[DFT-r2SCAN] CrSi2-type TaGe2: superconducting gap Δ = 0.46 meV, relative variation of the superconducting energy gap Δ = 26 %, superconducting London penetration depth = 65 nm, SC coherence length (ξ) = 130 nm, electronic heat capacity coefficient renormalised by electron-phonon coupling = 4.7 mJ/(K² mol of formula units), spin-summed Fermi-level DOS = 0.42 per eV per atom
[DFT-r2SCAN] Ba4As2S (space group I-42d): ordinary index of refraction no (E ⊥ c) = 2.714, refractive index for light polarized along the c axis = 2.773
[DFT-r2SCAN] Mg2In intermetallic (space group No. 189) (remark: without LO-TO splitting): maximum zone-center phonon frequency (no LO-TO splitting) = 231 cm^-1
[DFT-r2SCAN] P2Se2O9 (space group Cc): elastic stiffness constant C11 = 185 GPa, elastic stiffness constant C12 = 49.3 GPa, elastic stiffness constant C13 = 22.6 GPa, elastic stiffness constant C22 = 93.8 GPa, elastic stiffness constant C23 = 30.6 GPa, elastic stiffness constant C33 = 98.7 GPa
[HSE06 + spin-orbit coupling] LiBeBO3 (space group No. 2), n-type carriers: Seebeck coefficient at 600 K and a carrier concentration of 1e+18 cm⁻³ = -534 uV/K, Seebeck coefficient at 600 K and a carrier concentration of 1e+19 cm⁻³ = -338 uV/K, Seebeck coefficient at 600 K and a carrier concentration of 1e+20 cm⁻³ = -159 uV/K, Seebeck coefficient at 600 K and a carrier concentration of 1e+21 cm⁻³ = -71 uV/K
[DFT-r2SCAN] Y4C3 (space group I-43d): heat of formation = -0.39 eV per atom
[r²SCAN + spin-orbit coupling] Cs3Bi (space group Fm-3m) (remark: The undoped crystal's own electrons and holes change the coefficient by 10 μV/K or more up to 10¹⁸ per cm³ at 600 K and up to 10¹⁹ at 900 K, and the second set's often at heavier doping and lower temperature too. Those values, of which some even have their sign reversed, hang on the gap, and on giving electrons and holes the same relaxation time. r2SCAN usually makes a gap too narrow. HSE06 gives these bands a gap of 0.54 eV): σ/τ at zero doping and T = 600 K = 0.016 ×10¹⁸ per Ω m s, σ/τ at zero doping and T = 900 K = 0.20 ×10¹⁸ per Ω m s
[r²SCAN+rVV10] barium magnesium antimonide (BaMg2Sb2) (space group No. 164): r.m.s. amplitude of thermal vibration of Ba along the c-axis at T = 298 K = 0.104 angstrom, rms displacement of Ba perpendicular to c at 298 K = 0.104 angstrom, r.m.s. amplitude of thermal vibration of Mg along the c-axis at T = 298 K = 0.108 angstrom, rms displacement of Mg perpendicular to c at 298 K = 0.112 angstrom, r.m.s. amplitude of thermal vibration of Sb along the c-axis at T = 298 K = 0.096 angstrom, rms displacement of Sb perpendicular to c at 298 K = 0.096 angstrom
[r²SCAN + spin-orbit coupling] BaCu2GeSeS3 (space group No. 1), p-type carriers (remark: The undoped crystal's own electrons and holes change the coefficient by 10 μV/K or more up to 10¹⁸ per cm³ at 900 K, and the second set's often at heavier doping and lower temperature too. Those values hang on the gap, and on giving electrons and holes the same relaxation time. r2SCAN usually makes a gap too narrow. HSE06 gives these bands a gap of 1.60 eV): peak thermoelectric power factor per relaxation time at 300 K = 3.5 ×10¹⁰ W/(m K² s), peak thermoelectric power factor per relaxation time at 600 K = 9.2 ×10¹⁰ W/(m K² s), peak thermoelectric power factor per relaxation time at 900 K = 15 ×10¹⁰ W/(m K² s)
[r²SCAN+U] Ba2Fe(BO3)2 (space group No. 2): √⟨u_a²⟩ of Ba at 298 K = 0.083 angstrom, r.m.s. amplitude of vibration of barium parallel to the b axis at 298 K = 0.080 angstrom, r.m.s. amplitude of thermal vibration of Ba along the c-axis at T = 298 K = 0.109 angstrom, √⟨u_a²⟩ of Fe at 298 K = 0.075 angstrom, r.m.s. amplitude of vibration of iron parallel to the b axis at 298 K = 0.091 angstrom, r.m.s. amplitude of thermal vibration of Fe along the c-axis at T = 298 K = 0.089 angstrom
[r²SCAN+U] NiGa2TeO6 (space group No. 15), at a temperature of 300 K: size of cubic forces relative to harmonic forces in per cent for classical thermal motion = 15, percentage contribution of four-phonon processes to the scattering of heat-carrying phonons = 5, wave-like tunneling share of κL in percent = 5
[r²SCAN+U] nickel aluminum chromium oxide (NiAlCrO4) (space group No. 91): specific heat at constant volume at 298 K = 0.605 J/(g K)